Formula; Symmetry; Case; Method; Result
rhombohedral Bi2Te3; R-3m, no. 166; -2.4% uniaxial strain along [1-100]; GFN1-xTB (tight binding); "energy relative to the unstrained cell 1.470 meV/atom; uniaxial stress, positive in tension -0.623 GPa"
KCuCl2; I-42d, no. 122; -0.75% biaxial strain in the (001) plane; r²SCAN+D4; "energy relative to the unstrained cell 0.508 meV/atom; mean in-plane stress, positive in tension -0.463 GPa"
BaAlGaB2O7; R3, no. 146; +2.4% uniaxial strain along [11-20]; PBEsol; "energy relative to the unstrained cell 2.976 meV/atom; uniaxial stress, positive in tension 2.814 GPa"
scheelite-type BaMoO4; -; +1.6% uniaxial strain along [100]; PBEsol; "energy relative to the unstrained cell 0.661 meV/atom; uniaxial stress, positive in tension 0.820 GPa"